Computed values

Task: estimate the MEAM (force field) result for Fe₂Mn [#164] ((0001) plane strained biaxially by +1.5%).
Answer: energy difference ΔE with respect to the unstrained lattice 4.781 meV per atom and mean biaxial stress (tension positive) 4.192 GPa

Q: What does r²SCAN give for In₂N₄ScY [#8] ((100) plane strained biaxially by -1%)?
A: The energy difference ΔE with respect to the unstrained lattice is 3.539 meV per atom and the mean biaxial stress (tension positive) is -4.154 GPa.

Q: What does PET-MAD-S 1.6 (machine-learned potential) give for RhGe [Pm-3m] (+6.75% shear strain between [110] and [001])?
A: The energy difference ΔE with respect to the unstrained lattice is 6.164 meV per atom and the shear stress σ_s is 2.288 GPa.

Q: What does GFN1-xTB (tight binding) give for ordered Sn₀.₂₅Ge₀.₇₅ [#156] ((112̄0) plane strained biaxially by +1.5%)?
A: The energy difference ΔE with respect to the unstrained lattice is 4.114 meV per atom and the mean biaxial stress (tension positive) is 1.659 GPa.

Q: What does SevenNet-0 (machine-learned potential) give for Hf₃O₈Si [#71] (+1.6% strain along the [010] axis, no transverse cell relaxation)?
A: The energy difference ΔE with respect to the unstrained lattice is 3.668 meV per atom and the applied uniaxial stress (σ > 0 for tension) is 6.261 GPa.

Q: What does PET-OMAD-S (machine-learned potential) give for B₄Cr [#71] ((010) plane strained biaxially by +2%)?
A: The energy difference ΔE with respect to the unstrained lattice is 13.05 meV per atom and the mean biaxial stress (tension positive) is 14.04 GPa.

Q: What does GGA-PBE give for Al₂LuO₆Y [#164] ((0001) plane strained biaxially by +1%)?
A: The energy difference ΔE with respect to the unstrained lattice is 1.576 meV per atom and the mean biaxial stress (tension positive) is 2.239 GPa.

Q: What does DFT-LDA give for PbSSnTe [#25] ((001) plane strained biaxially by -1%)?
A: The energy difference ΔE with respect to the unstrained lattice is 1.800 meV per atom and the mean biaxial stress (tension positive) is -0.994 GPa.

Task: estimate the r²SCAN result for CCaFKO₃ [#187] ((0001) plane strained biaxially by +1%).
Answer: energy difference ΔE with respect to the unstrained lattice 0.799 meV per atom and mean biaxial stress (tension positive) 1.274 GPa

Task: estimate the GFN1-xTB (tight binding) result for a free-standing 2D crystal of Se₈SnTi₃ (-2% equibiaxial in-plane strain).
Answer: energy difference ΔE with respect to the unstrained lattice 4.259 meV per atom and mean in-plane 2D stress (positive = tensile) -0.954 N/m

Q: What does PET-MAD-S 1.6 (machine-learned potential) give for Al₂AsGaSb₂ [#156] ((112̄0) plane strained biaxially by -2%)?
A: The energy difference ΔE with respect to the unstrained lattice is 8.133 meV per atom and the mean biaxial stress (tension positive) is -2.446 GPa.

Q: What does MACE-MPA-0 (machine-learned potential) give for CN₄Ti₃V₂ [#166] (uniaxial [112̄0] strain of +1.2%)?
A: The energy difference ΔE with respect to the unstrained lattice is 1.162 meV per atom and the applied uniaxial stress (σ > 0 for tension) is 3.316 GPa.

Task: estimate the PET-OMat-S (machine-learned potential) result for matlockite-type ClOSm ((110) plane strained biaxially by +0.8%).
Answer: energy difference ΔE with respect to the unstrained lattice 1.057 meV per atom and mean biaxial stress (tension positive) 1.125 GPa

Task: estimate the GGA-PBE result for As₂CaGaLi [#156] ((0001) plane strained biaxially by -3.6%).
Answer: energy difference ΔE with respect to the unstrained lattice 20.80 meV per atom and mean biaxial stress (tension positive) -4.455 GPa

Task: estimate the MACE-MPA-0 (machine-learned potential) result for NaCl-type CHf ((110) plane strained biaxially by +1.5%).
Answer: energy difference ΔE with respect to the unstrained lattice 10.62 meV per atom and mean biaxial stress (tension positive) 8.716 GPa

Task: estimate the GGA-PBEsol result for Al₂As₅B₂Ga [#44] (uniaxial [100] strain of -2%).
Answer: energy difference ΔE with respect to the unstrained lattice 3.660 meV per atom and applied uniaxial stress (σ > 0 for tension) -3.173 GPa